Formula, Symmetry, Case, Method, Remark, Result
AlGa₃Sb₄, P4̄3m, -, LAK, -, energy of mixing from GaSb and AlSb in the F-43m structure 1.935 meV/atom
TiHfCN, R3m, -, vdW-DF-cx, -, density of states within about 0.2 eV of the Fermi level 0.293 states/eV per atom; mean Fermi velocity 6.786 10⁵ m/s
Y₃In₄AlN₈, C222, -, revTPSS, -, computed band gap 0.91 eV
MnP-type zirconium monotelluride(010) surface, -, 3.7 Å film, LDA, -, surface energy 0.97 J/m²
alumotantite (aluminum tantalate), -, -, PBEsol, -, computed widest gap near the Fermi level 3.364 eV; computed gap between filled and empty levels 3.364 eV
Cu2GaAlO4, P-3m1, "neutral Ga vacancy, 32-atom cell, from the pure elements", r²SCAN, doubtful: it includes the strain energy of another functional's geometry, formation energy 7.14 eV
Au₃In(100) surface, Pmmn, 9.4 Å film, LDA, -, surface energy 0.98 J/m²
MoReS₄, Pm, "2D slab, 1 layer", LDA, -, density of states within about 0.2 eV of the Fermi level 0.505 states/eV per atom
Ga₅PAs₂Sb₂(100) surface, Imm2, 6.3 Å film, PBE, -, ionization potential 4.92 eV
indium(III) telluride, R3̄m, "2D slab, 1 layer", PBE+D3(BJ), -, mean distance to the nearest neighbour 2.929 Å; height between the outermost atoms 7.067 Å; lattice constant a 4.202 Å
RuNi₃(100) surface, Pmmn, 8.2 Å film, optB88-vdW, doubtful: it includes the strain energy of another functional's geometry, surface energy 2.28 J/m²
bismuth monochloride, C2/m, "neutral Bi-site vacancy (V(Bi)) (5-fold site), 24-atom cell, Cl-rich", r2SCAN+rVV10, doubtful: it includes the strain energy of another functional's geometry, formation energy 0.07 eV
paraelectric SbSI, Pnma, "Te substituting for I, 1 in 8", r2SCAN+D3(BJ), -, substitution energy 1.69 eV
RhPb₂, I4/mcm, "neutral Pb-on-Rh antisite (Pb(Rh)), 24-atom cell, Rh-rich", SevenNet-l3i5 (machine-learned potential), -, formation energy 1.44 eV
GdCo₃Ni₂, P6/mmm, -, PBEsol, -, formation energy -0.15 eV per atom
CdZrCSe, P3m1, -, PBE, -, volume 23.3 Å³ per atom